Simulation summary

| Formula | Space group | Method | Result |
|---|---|---|---|
| CoIrPt2 | No. 160 | r²SCAN | density of states at the Fermi level with spin-orbit coupling 1.18 per eV per atom; atomisation energy per atom including spin-orbit effects 5.33 eV atom⁻¹ |
| LiAlSnO4 | No. 74 | r²SCAN | computed minimum direct band gap 3.89 eV; computed fundamental gap including spin–orbit effects 3.89 eV |
| C30H34 | No. 2 | r²SCAN+rVV10 | mean Bader charge on carbon atoms -0.01 e; mean Bader charge on hydrogen atoms 0.01 e |
| Ti3Mn | No. 123 | r²SCAN | interband contribution to ε2 at 3 eV 23; interband contribution to ε2 at 5 eV 8.6 |
| Ba4Bi2S | No. 139 | r²SCAN+rVV10 | number of electrons in occupied 3p states per S atom 5.5; occupied S 3p band center relative to the valence band maximum -3.29 eV |
| NiPdO3 | No. 15 | r²SCAN+U shifted to the HSE06 gap | zero-frequency electronic refractive index 2.93; ion-clamped dielectric constant 8.58; optical constant n at 589 nm 3.36; birefringence Δn at long wavelengths 0.171; Δn(589 nm) 0.116; E_onset (direct absorption, α = 1/μm) 1.82 eV |
| La7BiSb2N2 | No. 139 | r²SCAN+rVV10 | number of electrons in occupied 6p states per Bi atom 3.4; centre of gravity of the occupied Bi 6p states with respect to the Fermi energy -2.95 eV; number of electrons in occupied 5s states per Sb atom 1.5; centre of gravity of the occupied Sb 5s states with respect to the Fermi energy -9.43 eV; number of electrons in occupied 5p states per Sb atom 3.8; centre of gravity of the occupied Sb 5p states with respect to the Fermi energy -2.65 eV |
| Sr2CuAuP2 | No. 187 | r²SCAN | Cu quadrupolar coupling constant CQ (absolute value) 55.9 MHz; highest NQR transition frequency for Cu 28.0 MHz |